DFT results

| formula | space group | theory | result |
|---|---|---|---|
| Pt2BiTe3 | P-3m1, No. 164 | r2SCAN+rVV10 | energy of formation -0.39 eV per atom |
| Hf4CS5 | C2/m, No. 12 | r2SCAN | elastic constant (C11) 194 GPa; elastic constant (C12) 35.4 GPa; elastic constant (C13) 29.4 GPa; elastic constant (C22) 223 GPa; elastic constant (C23) 50.8 GPa; elastic constant (C33) 154 GPa |
| Al15AuPt4La5 | I4mm, No. 107 | r2SCAN | plasma frequency 3.82 eV; rms Fermi velocity 5.08 ×10⁵ m/s; resistivity times mean free path 18.0 ×10⁻¹⁶ Ω m²; lowest plasma frequency 2.81 eV; highest plasma frequency 4.24 eV; resistivity times mean free path along best axis 15.1 ×10⁻¹⁶ Ω m² |
| Rh4NiLa2As3 | P-4m2, No. 115 | r2SCAN | magnetisation 0.050 T; spin polarisation at Fermi level -32 % |
| CrIn2TeO8 | Cmmm, No. 65 | r2SCAN | net moment 0.00 μB per atom |
| EuBr2 | P4/n, No. 85 | r2SCAN+rVV10 | nearest neighbours (Eu–Br) 3.06 Å |
| Ba2CaPt4Sn3 | P-4m2 | r2SCAN | field gradient Vzz (Ba) -5.28 ×10²¹ V/m²; field gradient's asymmetry (Ba) 0.38; quadrupole coupling size (Ba) 30.1 MHz; highest NQR line (Ba) 15.4 MHz; field gradient Vzz (Ca) 3.35 ×10²¹ V/m²; field gradient's asymmetry (Ca) 0.00 |
| Na3Fr2Br5 | C2/m, No. 12 | r2SCAN+rVV10 | electrons per atom (filled shells, Br 4p) 5.8; band centre from the valence band top (filled shells, Br 4p) -0.79 eV |
| Zn6ScY | P4/mmm, No. 123 | r2SCAN | mean Bader charge (Y) 1.48 e; mean Bader charge (Sc) 1.41 e; mean Bader charge (Zn) -0.48 e |
| InNiMg | Pnma, No. 62 | r2SCAN | mean Bader basin volume (Mg) 7.2 Å³; mean Bader basin volume (Ni) 20.4 Å³; mean Bader basin volume (In) 28.7 Å³ |
| In2NbHf5 | I4/mmm, No. 139 | r2SCAN | unscreened plasma energy of free electrons 3.76 eV; least unscreened plasma energy over polarisations 3.44 eV; lowest plasmon 14.59 eV; plasmonic quality −ε1/ε2 at 633 nm 0.00; sunlight absorbed by an opaque piece 43 %; daylight through a 10 nm film 23 % |
| ZnCuIrBa | R3m, No. 160 | r2SCAN | field gradient Vzz (Ba) -15.7 ×10²¹ V/m²; field gradient's asymmetry (Ba) 0.00; quadrupole coupling size (Ba) 89.6 MHz; highest NQR line (Ba) 44.8 MHz; field gradient Vzz (Cu) 7.15 ×10²¹ V/m²; field gradient's asymmetry (Cu) 0.00 |